Computed values

According to r²SCAN, tetragonal SnMgSi2Sb4 [I-4] (remark: doubtful: it relaxed to a cell whose proportions differ from the given one's by over 8%) has an energy of formation of 0.11 eV/atom.
According to RPA@r2SCAN, trigonal LaLi2AgP2 [P-3m1] has an energy of formation of -0.88 eV/atom.
At the rVV10 level, orthorhombic AuBa2Sb [Amm2] (remark: doubtful: it includes the strain energy of another functional's geometry) shows an energy of formation of -0.94 eV/atom.
According to mBEEF, TiPtAl5 [P4/mmm] has an energy of formation of -0.62 eV/atom.
According to rMS-RPBEl, tetragonal NiIrMo2 [P4/mmm] has an energy of formation of -0.15 eV/atom.
At the HSE level, tetragonal Sn2ZnBeAs4 [I-4] shows an energy of formation of -0.26 eV/atom.
At the LDA level, monoclinic NaK3H2O2Cl2 [Pm] (remark: doubtful: it includes the strain energy of another functional's geometry) shows an energy of formation of -1.74 eV/atom.
At the OFR2 level, monoclinic Ga4In2AuAgLa2 [C2] shows an energy of formation of -0.58 eV/atom.
At the HSE level, tetragonal BiAlSr2O6 [I4/m] shows an energy of formation of -2.32 eV/atom.
At the r²SCAN level, orthorhombic MoWTaNb [Pmmm] shows an energy of formation of -0.11 eV/atom.
At the r²SCAN level, tetragonal InAgGeTe4 [I-4] shows an energy of formation of -0.23 eV/atom.
At the SevenNet-0 (machine-learned potential) level, cubic Ni2Ti [Fd-3m] shows an energy of formation of -0.39 eV/atom.
According to r2SCAN+rVV10, triclinic Cd2MgPbTeSSe2 [P1] (remark: doubtful: it includes the strain energy of another functional's geometry) has an energy of formation of -0.77 eV/atom.
At the BLYP level, monoclinic Sn4Ag4CaBa3 [C2] (remark: doubtful: it includes the strain energy of another functional's geometry) shows an energy of formation of -0.50 eV/atom.
At the HSE level, rhombohedral In5P2As2Sb [R3m] shows an energy of formation of -0.29 eV/atom.
At the r²SCAN level, rhombohedral Na2CsSb [R-3m] shows an energy of formation of -0.55 eV/atom.